First-principles data

monoclinic indium germanate
functional: r2SCAN meta-GGA
germanium 4p occupation number per atom: 1.0
barycentre of the filled part of the Ge 4p band referenced to the valence band edge E_v: -3.75 eV
oxygen 2p occupation number per atom: 5.0
barycentre of the filled part of the O 2p band referenced to the valence band edge E_v: -2.01 eV

BaSnSiSe4 (P21/m)
functional: r2SCAN+rVV10
barium 5p occupation number per atom: 6.0
barycentre of the filled part of the Ba 5p band referenced to the valence band edge E_v: -12.81 eV
tin 5s occupation number per atom: 1.9
barycentre of the filled part of the Sn 5s band referenced to the valence band edge E_v: -5.13 eV
tin 5p occupation number per atom: 1.6
silicon 3p occupation number per atom: 2.3